r2SCAN run on Y2ScRu5B2 [P4/mbm] finished: interband contribution to ε_2 at 3 eV = 16, interband contribution to ε_2 at 5 eV = 11
r2SCAN+rVV10 run on rhombohedral CaRhSrZn [R3m, no. 160] finished: interband contribution to ε_2 at 3 eV = 6.8, interband contribution to ε_2 at 5 eV = 2.0